Computed values

hafnium iron hydride (HfFeH) (space group Pmma, No. 51); DFT (r2SCAN); DOS near E$_F$ (about ±0.2 eV): 0.299 states/eV per atom; degree of spin polarisation around E$_F$: 48.86 %; maximum local spin moment: 1.401 μB; orbital part of the moment on the most strongly magnetic element: 0.039 μB
TaSn2S6 (space group R-3); MS1; DOS near E$_F$ (about ±0.2 eV): 0.229 states/eV per atom
Fe6InGe (space group P4/mmm), +3% shear strain between [110] and [001]; DFT (PBEsol); DOS near E$_F$ (about ±0.2 eV): 0.544 states/eV per atom; degree of spin polarisation around E$_F$: -62.35 %; maximum local spin moment: 2.401 μB; energy relative to the unstrained structure: 4.244 meV/atom; shear stress: 3.655 GPa
TiTa2W4 (space group C2/m); DFT (PBEsol); DOS near E$_F$ (about ±0.2 eV): 0.759 states/eV per atom